Formula & Case & Method & Remark & Result \\
\hline
SiH$_{3}$(ads) on bare monoclinic-phase HfO$_{2}$($\bar{1}$11) & coverage 0.76 per nm², intact & r²SCAN+rVV10 & - & surface deformation energy 1.25 eV; adsorbate distortion energy 0.02 eV; interaction energy of the strained adsorbate and surface in the distortion/interaction analysis -2.79 eV; nonlocal dispersion contribution to the adsorption energy -0.21 eV; ZPE change on adsorption 0.15 eV; highest harmonic vibrational frequency of the adsorbate 2232 cm⁻¹ \\
Ta(NtBu)(NEt2)3 adsorbed on chlorinated rutile TiO2(110), with 2.6 terminal Cl and 2.6 bridging Cl per nm² & coverage 0.44 per nm², intact & r²SCAN+rVV10 & the gap nearly closes, so it's sensitive to the cell and method & surface deformation energy 0.15 eV; adsorbate distortion energy 0.07 eV; interaction energy of the strained adsorbate and surface in the distortion/interaction analysis -1.73 eV; nonlocal dispersion contribution to the adsorption energy -0.92 eV \\